[RPBE] NaAgClBr [R3m]: E_f = -1.14 eV/atom
[vdW-DF2] MoZrCN [P3m1] (remark: doubtful: it includes the strain energy of another functional's geometry): E_f = -0.64 eV/atom
[SevenNet-0 (machine-learned potential)] Fe₂Co₃Au₃ intermetallic [P4̄m2]: E_f = 0.17 eV/atom
[PBEsol] AlGa₂PAs₂ [Pm]: E_f = -0.38 eV/atom
[PBEsol] ScNbCo2Bi2 [R3m] (remark: doubtful: it includes the strain energy of another functional's geometry): E_f = -0.35 eV/atom
[PET-OMAD-S (machine-learned potential)] SnCd3Se3Te [P4mm] (remark: doubtful: it includes the strain energy of another functional's geometry): E_f = -0.40 eV/atom
[SCAN] InGa3As4 [P3m1] (remark: doubtful: it includes the strain energy of another functional's geometry): E_f = -0.34 eV/atom
[LDA] TaNbCr4 [F-43m] (remark: doubtful: it includes the strain energy of another functional's geometry): E_f = -0.06 eV/atom
[r²SCAN] CaZnO2 [C2/m] (remark: doubtful: it includes the strain energy of another functional's geometry): E_f = -2.36 eV/atom
[PET-OMAD-S (machine-learned potential)] Ga5P3AsSb [Cm]: E_f = -0.29 eV/atom
[PBE] wurtzite aluminum nitride (remark: doubtful: it includes the strain energy of another functional's geometry): E_f = -1.37 eV/atom [measured: formation enthalpy -76.5 kcal/mol (298 K)]
[PET-OMat-S (machine-learned potential)] Mg₄As₂Te [P6̄m2]: E_f = -0.46 eV/atom
[SevenNet-l3i5 (machine-learned potential)] ZnGeCSe [I2₁2₁2₁]: E_f = 0.20 eV/atom
[PBE] TiLaNO₂ [Pmma]: E_f = -2.68 eV/atom
[PBEsol] Y2Sc3N5 [C2/m]: E_f = -1.96 eV/atom
[r2SCAN+D3(BJ)] CsNaGe2Br6 [Pm] (remark: doubtful: it includes the strain energy of another functional's geometry): E_f = -1.29 eV/atom
[PET-MAD-S 1.6 (machine-learned potential)] hafnium titanium germanide (HfTiGe₂) [Amm2]: E_f = -0.45 eV/atom
[revTPSS] Cd₂SbTaAs₄ [Pmm2]: E_f = 0.16 eV/atom
[PET-OMat-S (machine-learned potential)] tungsten molybdenum carbide (WMoC) [P3m1]: E_f = -0.07 eV/atom
[r2SCAN+D3(BJ)] indium gallium selenide (InGaSe₂) [R3m]: E_f = -0.65 eV/atom
[r²SCAN] Ni₈GeSi₃ [Pm] (remark: doubtful: it includes the strain energy of another functional's geometry): E_f = -0.46 eV/atom
[LDA] β-tin selenide [Cmcm]: E_f = -0.47 eV/atom [measured: formation enthalpy -94.5 kJ/mol (β, 298 K)]
[r²SCAN] Sr2SnPbO6 [P4mm] (remark: doubtful: it includes the strain energy of another functional's geometry): E_f = -2.17 eV/atom
[r²SCAN] mercury zinc selenide (HgZn₃Se₄) [P3m1]: E_f = -0.67 eV/atom
[LDA] iridium nickel silicide (IrNiSi) [F4̄3m]: E_f = -0.01 eV/atom
[PBEsol] SrCd₄La intermetallic [F4̄3m]: E_f = -0.32 eV/atom
[SevenNet-0 (machine-learned potential)] Zn2Bi [P6/mmm]: E_f = 0.18 eV/atom
[PBEsol] lanthanum zinc titanate [Fm3̄m]: E_f = -2.96 eV/atom
[revTPSS] titanium tantalum carbide (Ti₂Ta₃C₅) [C2/m] (remark: doubtful: it includes the strain energy of another functional's geometry): E_f = -0.90 eV/atom
[r²SCAN] SnCO₄ [P4/nbm] (remark: doubtful: it includes the strain energy of another functional's geometry): E_f = -1.13 eV/atom
[PBE] Ti2CN [Cm] (remark: doubtful: it includes the strain energy of another functional's geometry): E_f = -1.35 eV/atom
[PBE] platinum cobalt nickel silicide (PtCoNi₂Si₈) [Cm]: E_f = -0.41 eV/atom